Computed values

In2Si2Te5S, sheet | vdW-DF3-opt2 (remark: doubtful: it includes the strain energy of another functional's geometry) | mixing enthalpy ΔH_mix with respect to InSiTe₃ and InSiS₃ in the same 2D structure: 11.14 meV atom⁻¹